Calculated properties

* ScCuSn (space group F4̄3m, no. 216): DFT (r2SCAN) spin polarisation of the current, negative for the minority spin 0.0 %, lowest plasma frequency of any direction 1.49 eV, highest plasma frequency of any direction 1.49 eV, resistivity times mean free path 76.5 10⁻¹⁶ Ω m², resistivity times mean free path, along the best axis 76.5 10⁻¹⁶ Ω m², resistivity times mean free path, along the worst axis 76.5 10⁻¹⁶ Ω m²
* Sr3Ge2N2 (space group P21/m): DFT (r2SCAN) spin polarisation of the current, negative for the minority spin 0.0 %, lowest plasma frequency of any direction 0.49 eV, highest plasma frequency of any direction 3.89 eV, resistivity times mean free path 50.9 10⁻¹⁶ Ω m², resistivity times mean free path, along the best axis 17.7 10⁻¹⁶ Ω m², Fermi velocity 5.44 10⁵ m/s
* KLaMo2O6 (space group Fm-3m): DFT (r2SCAN) spin polarisation of the current, negative for the minority spin 0.0 %, lowest plasma frequency of any direction 3.35 eV, highest plasma frequency of any direction 3.35 eV, resistivity times mean free path 20.8 10⁻¹⁶ Ω m², resistivity times mean free path, along the best axis 20.8 10⁻¹⁶ Ω m², resistivity times mean free path, along the worst axis 20.8 10⁻¹⁶ Ω m²
* AuSe₆Br₂ (space group P1̄, no. 2): DFT (r2SCAN) spin polarisation of the current, negative for the minority spin 0.0 %, lowest plasma frequency of any direction 0.66 eV, highest plasma frequency in r2SCAN 2.76 eV, resistivity times mean free path 41.1 10⁻¹⁶ Ω m², resistivity times mean free path, along the best axis 19.7 10⁻¹⁶ Ω m², resistivity times mean free path, along the worst axis 186.6 10⁻¹⁶ Ω m²
* BaAg2Sb2 (space group P4/nmm): DFT (r2SCAN) spin polarisation of the current, negative for the minority spin 0.0 %, lowest plasma frequency of any direction 1.98 eV, highest plasma frequency of any direction 4.87 eV, resistivity times mean free path 22.7 10⁻¹⁶ Ω m², resistivity times mean free path, along the best axis 16.9 10⁻¹⁶ Ω m², resistivity times mean free path, along the worst axis 73.3 10⁻¹⁶ Ω m²
* Sr2OsN3 (space group Immm): DFT (r2SCAN) spin polarisation of the current, negative for the minority spin 0.0 %, lowest plasma frequency of any direction 0.16 eV, highest plasma frequency in r2SCAN 5.49 eV, resistivity times mean free path 47.3 10⁻¹⁶ Ω m², resistivity times mean free path, along the best axis 16.2 10⁻¹⁶ Ω m², root-mean-square Fermi velocity 9.90 10⁵ m/s
* CsZr₃RuSb₃ (space group P6₃/m, no. 176): r²SCAN+rVV10 spin polarisation of the current, negative for the minority spin 25 %, root-mean-square Fermi velocity 4.35 10⁵ m/s, lowest plasma frequency of any direction 0.34 eV, resistivity times mean free path 47.5 10⁻¹⁶ Ω m², resistivity times mean free path, along the best axis 16.2 10⁻¹⁶ Ω m², highest plasma frequency 3.73 eV
* Li₆GeSi (space group Imma, no. 74): DFT (r2SCAN) spin polarisation of the current, negative for the minority spin 0.0 %, ratio of the highest to the middle plasma frequency 1.2
* Ta₃TeSe₅ (space group Cm, no. 8): r²SCAN+rVV10 spin polarisation of the current, negative for the minority spin 0.0 %, root-mean-square Fermi velocity 2.89 10⁵ m/s, lowest plasma frequency of any direction 0.96 eV, resistivity times mean free path 38.2 10⁻¹⁶ Ω m², resistivity times mean free path, along the best axis 16.8 10⁻¹⁶ Ω m², resistivity times mean free path, along the worst axis 124.4 10⁻¹⁶ Ω m²
* Hf2BCl2 (space group P-3m1): r²SCAN+rVV10 spin polarisation of the current, negative for the minority spin 0.0 %, root-mean-square Fermi velocity 7.38 10⁵ m/s, lowest plasma frequency of any direction 0.52 eV, resistivity times mean free path 22.9 10⁻¹⁶ Ω m², resistivity times mean free path, along the best axis 15.4 10⁻¹⁶ Ω m², highest plasma frequency of any direction 4.86 eV
* Sc₂ReC₂N (space group P6₃/mmc, no. 194): DFT (r2SCAN) spin polarisation of the current, negative for the minority spin 0.0 %, lowest plasma frequency of any direction 0.45 eV, highest plasma frequency of any direction 2.14 eV, resistivity times mean free path 86.9 10⁻¹⁶ Ω m², resistivity times mean free path, along the best axis 59.1 10⁻¹⁶ Ω m², Fermi velocity 5.37 10⁵ m/s
* LuRh₃B₂ (space group P6/mmm, no. 191): DFT (PBE) spin polarisation of the current, negative for the minority spin 0.0 %, difference between the highest and the lowest plasma frequency 4.67 eV